| Formula | Symmetry | System | Method | Remark | RPBE energy barrier for dissociative chemisorption of H2(g) [eV] | Transition-state energy ETS for dissociative adsorption of H2 with the RPBE functional [eV] | Dissociative chemisorption energy of H2 with fragments on neighbouring sites at the RPBE level [eV] |
|---|---|---|---|---|---|---|---|
| full-Heusler MnNi2Sn (110) surface | - | - | RPBE | on (110), next to Mn and Ni | 0.50 | 0.50 | -0.93 |
| C4Hf5O (001) surface | No. 87 | - | RPBE | on (001), next to C and Hf | 0.52 | 0.52 | 0.08 |
| Co3InN | Pm-3m | (100) surface | RPBE | on the Co2N side of (100), next to Co | 0.59 | 0.59 | 0.46 |
| Ba4Si3Zn (001) surface | No. 25 | - | RPBE | on the first side of (001), next to Ba and Zn | 0.285 | 0.29 | -0.49 |